KGd(SO4)2·H2O (P21/c) by r²SCAN => maximum phonon frequency 3670 1/cm, frequency of the uppermost LO branch as q → 0 3670 1/cm, phonon band centre 624 1/cm, first-moment Debye temperature 1198 K, largest phonon band gap 1945 1/cm, zero-point vibrational energy (ZPVE) 116.1 meV per atom
MgNiGeO4 (No. 74) by r2SCAN+U => maximum phonon frequency 792 1/cm, frequency of the uppermost LO branch as q → 0 785 1/cm, phonon band centre 406 1/cm, first-moment Debye temperature 779 K, largest phonon band gap 111 1/cm, zero-point vibrational energy (ZPVE) 75.5 meV per atom
ordered MnSe1.5S0.5 (No. 6) by r2SCAN+rVV10 => maximum phonon frequency 334 1/cm, phonon band centre 184 1/cm, first-moment Debye temperature 354 K, largest phonon band gap 7 1/cm, zero-point vibrational energy (ZPVE) 34.3 meV per atom, specific isochoric heat capacity cv at T = 298 K 0.366 J/g·K
CdS (Pmmn) by r2SCAN+rVV10 => maximum phonon frequency 346 1/cm, phonon band centre 169 1/cm, first-moment Debye temperature 324 K, largest phonon band gap 34 1/cm, zero-point vibrational energy (ZPVE) 31.4 meV per atom, specific isochoric heat capacity cv at T = 298 K 0.321 J/g·K [measured: CdS (wurtzite, P63mc): Debye temperature = 219 K (0 K)]